Calculated properties

Within r2SCAN with HSE06's shift, non-crystalline Ge31As28Se41 (at.%) (remark: a learned potential made the glass) is found to have a refractive index at 1550 nm of 3.160.
Within r2SCAN+rVV10, non-crystalline SiO2–SrO (70 mol% SiO2, 30 mol% SrO) (remark: a learned potential made the glass) is found to have a density of 3.057 g/cm³, a Young's modulus of 63.014 GPa, a mean coordination of the cations of 4.785, a mean bond length of 2.023 Å and a formation energy of -3.110 eV/atom.